DFT results

At the LAK with a full core hole on r²SCAN geometries level, an O atom (neighbours In at 2.16 Å (which has 5 O), Zn at 2.18 Å (4 O), In at 2.24 Å (5 O), In at 2.26 Å (6 O)) in amorphous InGaZnO4 of low density (4.75 g/cm³) (defect-free, quenched sample 1, rearranged to a lower form, 1 eV broadening, energy scale calibrated to ZnO's measured peak) (remark: such values missed their lab check; a learned potential made the glass) shows an onset of the O K-edge absorption (where the cross-section reaches 0.25 Mb) of 530.96 eV, a centroid of the O K-edge absorption (over 528 to 548 eV) of 537.99 eV, a peak energy of the O K-edge absorption (1st of 3 peaks) of 532.4 eV, a peak energy of the O K-edge absorption (2nd of 3 peaks) of 537.5 eV and a peak energy of the O K-edge absorption (3rd of 3 peaks) of 544.1 eV.